Formula & Case & Functional & Remark & Result \\
\hline
reaction Ru(EtCp)(dmpd)* → Ru(EtCp)* + dmpd* on Ru(10-15) precovered with 5.9 NH per nm² & 1.69 nm² cell, dmpd: 2,4-dimethylpentadienyl & harmonic transition-state theory on optB88-vdW//rev-vdW-DF2 & the same calculation in rev-vdW-DF2 missed its lab check on clean surfaces' barriers; the layer rearranges into a higher form than its reference, and a lower one may exist; the search may have missed a lower arrangement of the layer; may be too fast, as any rise to the separated fragments isn't counted & lg(k$_{fwd}$/s⁻¹) at 200 °C 5.2; lg(k$_{fwd}$/s⁻¹) at 300 °C 6.6; lg(k$_{fwd}$/s⁻¹) at 400 °C 7.5; log10(reaction probability per collision from the gas) at 300 °C, site blocking by the layer ignored 0.0 \\
the reaction Ir(MeCp)(chd)* → Ir(chd)* + (MeCp)* on Ir(111) precovered with 7.4 O per nm² & 1.61 nm² cell, chd: 1,3-cyclohexadiene & harmonic transition-state theory on RPBE//rev-vdW-DF2 & an adsorbed state may be short-lived; the path may rise further; only an estimate, as no saddle converged; may be too fast, as any rise to the separated fragments isn't counted; the reactant is unbound in this method, so this means little & lg(k$_{fwd}$/s⁻¹) at 200 °C 0.2; lg(k$_{fwd}$/s⁻¹) at 300 °C 2.4; lg(k$_{fwd}$/s⁻¹) at 400 °C 4.0 \\
reaction Rh(EtCp)(cod)* → Rh(cyclo[CH2CH2CHCHCH2CHCHCH])(EtCp)* + H* on Rh(111) precovered with 5.7 NH per nm² & 1.57 nm² cell, cod: 1,5-cyclooctadiene & harmonic transition-state theory on RPBE//rev-vdW-DF2 & may be too fast, as any rise to the separated fragments isn't counted; the reactant is unbound in this method, so this means little & lg(k$_{fwd}$/s⁻¹) at 200 °C -6.2; lg(k$_{fwd}$/s⁻¹) at 300 °C -2.9; lg(k$_{fwd}$/s⁻¹) at 400 °C -0.5 \\
MoOCl$_{4}$* dissociation to MoOCl$_{3}$* + Cl* on CH$_{3}$/Mo(321) with 7.2 CH$_{3}$ species/nm² & slab cell with a surface area of 1.11 nm² & harmonic transition-state theory on r2SCAN+rVV10//rev-vdW-DF2 & the same calculation in rev-vdW-DF2 missed its lab check on clean surfaces' barriers; the layer rearranges into a higher form than its reference, and a lower one may exist; the saddle has no imaginary mode on a rigid slab; the search may have missed a lower arrangement of the layer; may be too fast, as any rise to the separated fragments isn't counted & lg(k$_{fwd}$/s⁻¹) at 200 °C 9.8; lg(k$_{fwd}$/s⁻¹) at 300 °C 10.4; lg(k$_{fwd}$/s⁻¹) at 400 °C 10.8 \\